Calculated properties

r²SCAN on HSE06 geometries gives the complex formed by substitutional zirconium on the aluminum site and substitutional zirconium on the aluminum site (Zr_Al–Zr_Al) in alpha-aluminium oxide in R-3c, rhombohedral (charge -1, spin 1/2, about Ci symmetry, nucleus: O with 2 Al at 1.74 to 1.83 Å and 2 Zr at 2.09 to 2.12 Å, 2.09 Å from the atom with the most spin, mean of 2 alike) (remark: in a test radical the isotropic part was over 25% off the all-electron value) a ¹⁷O isotropic hyperfine coupling constant of -1.93 MHz and an anisotropic ¹⁷O hyperfine coupling constant b (A∥ = a + 2b) of -3.77 MHz. DD-PBE0 on HSE06 geometries predicts that the complex formed by substitutional scandium on the hafnium site and substitutional lanthanum on the hafnium site (Sc_Hf–La_Hf) in m-hafnium dioxide (charge -1, spin 1/2, about C1 symmetry, nucleus: O with 1 Sc at 2.04 Å, 1 Hf at 2.07 Å, 1 O at 2.11 Å and 1 La at 2.35 Å, with the most spin) (remark: this charge is never the stable one) has a ¹⁷O isotropic hyperfine coupling constant of -57.4 MHz, an anisotropic ¹⁷O hyperfine coupling constant b (A∥ = a + 2b) of -79.8 MHz, a nuclear quadrupole coupling constant of ¹⁷O of -8.20 MHz and a net spin within the atom's Voronoi cell of 0.487 electrons.